DFT results

LDA against the same mixture relaxed again run on Ba2Ga2O5 (Pbca), compare: mixture finished: LDA decomposition energy (compound minus competing-phase mixture) = 19 meV atom⁻¹
LDA against the same mixture relaxed again run on Zr3Si (P42/n), compare: mixture finished: LDA decomposition energy (compound minus competing-phase mixture) = 22 meV atom⁻¹